Calculated properties

1. ordered In0.75Ga0.25As0.5Sb0.5 [No. 25], antimony-site tellurium, 1 out of 8: vdW-DF2 (remark: doubtful: it includes the strain energy of another functional's geometry) substitution energy E_sub -0.35 eV
2. wakefieldite (YVO4), vanadium-site zinc, 1 out of 8: r²SCAN substitution energy E_sub 10.95 eV
3. Pt2In3 [P-3m1], Y substituting for In (11-fold site), 1 in 18: MACE-MPA-0 (machine-learned potential) substitution energy E_sub -1.30 eV
4. SrIrZn2 [No. 194], zinc-site gold, 1 out of 16: HSE06 (remark: doubtful: the cells may differ in a second way, such as a distortion that only some of them made, so their differences needn't come from the stated change) substitution energy E_sub 0.07 eV